{"compound": "Tl2Ga2AlN5", "space_group": "R3m", "method": "DFT-PBEsol", "lowest zone-center optical phonon frequency (negative if imaginary) [1/cm]": 38.15}
{"compound": "Cu3Ti", "space_group": "Fm-3m, #225", "method": "PET-OMat-S (machine-learned potential)", "B_0 [GPa]": 137}
{"compound": "Ca2CdSe3", "space_group": "Immm, #71", "method": "r2SCAN+D3(BJ)-ATM", "remark": "doubtful", "ε_∞ (isotropic average)": 6.488, "orientationally averaged refractive index in the long-wavelength limit": 2.547}
{"compound": "Mg2Cd3S5", "space_group": "Imm2", "system": "+2% biaxial strain in the (100) plane", "method": "DFT-HSE06", "theoretical band gap [eV]": 2.6}
{"compound": "Ti3B4", "space_group": "Immm, #71", "method": "AM05", "theoretical band gap [eV]": 0.0}
{"compound": "VSb2", "space_group": "I4/mcm, #140", "system": "on the lattice of FeSb2", "method": "DFT-HSE06", "theoretical band gap [eV]": 0.0}
{"compound": "MgIn2HfO6", "space_group": "R3, #146", "system": "-3% uniaxial strain along [11-20]", "method": "DFT-r2SCAN", "lowest zone-center optical phonon frequency (negative if imaginary) [1/cm]": 123.6}
{"compound": "Ga2AlPAs2", "space_group": "P3m1, #156", "method": "DFT-HSE06", "theoretical E_g (direct) [eV]": 1.988, "hole eff. mass (directional harmonic avg.) [mₑ]": 0.195, "Voigt–Reuss–Hill shear modulus [GPa]": 49.37, "VRH Young's modulus [GPa]": 122.7, "elastic constant C11 [GPa]": 154.2, "elastic constant C12 [GPa]": 46.60}
{"compound": "RbKTl2Au4Te4", "space_group": "C2/m", "method": "DFT-r2SCAN", "cell volume per atom [Å³ per atom]": 31}
{"compound": "Rb2MgSnSe4", "space_group": "I-4, #82", "method": "DFT-PBEsol", "electron effective mass [mₑ]": 0.30}
{"compound": "Ta2Nb2W4B3C", "space_group": "Cm", "method": "r2SCAN+D3(BJ)-ATM", "theoretical band gap [eV]": 0.0}
{"compound": "WZn2Ga", "space_group": "P4/mmm, #123", "method": "DFT-r2SCAN", "cell volume per atom [Å³ per atom]": 14}
{"compound": "Pb2CdSnSe4", "space_group": "R3m, #160", "method": "BLYP", "cell volume per atom [Å³ per atom]": 31}
{"compound": "AgIn3Sb2Te2", "space_group": "P-4m2, #115", "system": "+1% biaxial strain in the (001) plane", "method": "HISS+SOC", "theoretical band gap [eV]": 0.5}
{"compound": "Ag5Au", "space_group": "Pmmm, #47", "method": "BEEF-vdW", "density of states N(E) averaged over approximately E_F ± 0.4 eV [states/eV per atom]": 0.267}
{"compound": "SrRhGa", "space_group": "P4/nmm", "system": "-1.5% biaxial strain in the (001) plane", "method": "r2SCAN+SOC", "cell volume per atom [Å³ per atom]": 24}